Simulation summary

Fe2CoPt in P-6m2; r2SCAN; net spin moment: 1.99 μB per atom
Sc-Ni-Zn compound ScNi2Zn in P4/mmm, No. 123; PET-OMat-S (machine-learned potential); C44: 61.66 GPa; Poisson's ratio νH in the Hill approximation: 0.326